First-principles data

Calculations on LaBi5Al2O12 (space group Cm, no. 8) with HSE06@PBE yield a computed VBM–CBM gap of 3.6 eV. Calculations on HfZr4AlN6 (space group Pm, no. 6) with AM05 yield a D(E) averaged from about 0.4 eV below to about 0.4 eV above EF of 0.266 states/eV per atom. With PET-OMat-S (machine-learned potential), we obtain for ordered SrS0.25Se0.75 (space group R-3m, no. 166) (+1% uniaxial strain along [11-20]) a ΔE vs. the undeformed cell of 0.609 meV atom⁻¹ and a tension-positive uniaxial stress of 0.627 GPa. Calculations on H (space group Cmmm, no. 65) (+2.25% shear strain between [010] and [100]) with DFT (LDA) (remark: doubtful: this method may have relaxed the cell to another structure than the given one) yield a ΔE vs. the undeformed cell of 0.177 meV atom⁻¹ and a shear stress of -0.198 GPa.